| crystal | symmetry | system | method | remark | result |
|---|---|---|---|---|---|
| Si_2O≡Si dangling bond near the Si(001)/Al2O3 interface | - | 0.6 Å into the Si from interface 1, the upper (001) face of Si against Al2O3, total charge 0, reaction: Si• + NH3 → Si-NH2 + H | HISS + transition-state theory with a kT/h prefactor | one path at one site in one model; the bonds that change differ from those named; the released atom ends up bonded, not free; not checked against measurements | zero-point-corrected log10 of the reverse reaction rate in s⁻¹ at 125 °C 8.9; zero-point-corrected log10 of the reverse reaction rate in s⁻¹ at 400 °C 10.8 |
| alpha-aluminum(III) oxide | - | Al-site K, q = -2, K displaced from the lattice site after relaxation | DFT (PBEsol) | - | on-site force constant of K along the softest direction 6.8 eV/Å²; on-site force constant of K along the intermediate principal axis 21.6 eV/Å²; K self-force constant along the stiffest principal axis 21.6 eV/Å² |
| AlCl3 on hydroxyl-covered monoclinic HfO2 (-111) with μ1-OH, bridging OH and H2O densities of 2.3, 2.3 and 2.3 nm⁻², respectively | - | molecular adsorption, coverage 0.76 nm⁻² | r2SCAN+rVV10 | a bond of the surface opens | net Bader charge of the adsorbate 0.11 e; shift in the local vacuum level above the surface upon adsorption 0.83 eV |
| indium gallium zinc oxide | P2/m, No. 10 | vacancy–Sn defect pair (v_Ga–Sn_In), Ga and Zn ordered in rows, charge -1, spin 1/2, on the In site with 6 O at a mean 2.19 Å, about C1 symmetry, nucleus: O with 2 Zn at 1.97 to 1.98 Å and 1 Ga at 2.14 Å, with the most spin | HSE06 hybrid DFT | - | isotropic hyperfine parameter a for ¹⁷O -50.2 MHz; oxygen-17 anisotropic hyperfine constant b, defined by A∥ = a + 2b -129 MHz; e²qQ/h for ¹⁷O -14.4 MHz; quadrupole asymmetry parameter 0.05; spin-up minus spin-down electron count in the atom's Voronoi cell 0.881 electrons; site-projected net spin of s character (PAW sphere) 0.013 electrons |
| V3PN | Cmcm, No. 63 | relaxed using the r2SCAN functional, a the shortest axis and b the longest | r2SCAN meta-GGA | - | ⟨v_F⟩ 3.14 ×10⁵ m/s |
| β-Si3N4(0001) with 6.0 F and 6.0 NH per nm² and adsorbed Cl2 | - | molecular adsorption, coverage 0.67 nm⁻² | RPBE-D3//r2SCAN+rVV10 | not checked against measurements | E_ad (negative values indicate attraction to the surface) -0.27 eV |
| gas-phase dissociation Ti(iPr)Cl3⁻ → Ti(iPr)Cl2⁻ (rearranged) + Cl | - | - | ωB97M-V//ωB97X-D3(BJ) | not checked against measurements | ΔE of dissociation at 0 K 4.99 eV |
| clean NiSi(010) (Pnma setting, b the shortest axis) | - | C atom (in C3H9Si; bonded to 3 H and Si; one of 3 alike) of reacted SiMe3F (split into C3H9Si (on Si) and F (on Si)), coverage 0.89 × 10¹⁴ cm⁻² | PBEsol ΔSCF on r2SCAN+rVV10 geometries | not checked against measurements; the thin slab distorts; the surface is metastable, as it has a lower form; other products may be lower | core-level C 1s binding-energy shift (relative to C bonded to 3 H and Si in gaseous SiMe3F, after adding the adsorbate-free surface's work function) -1.80 eV |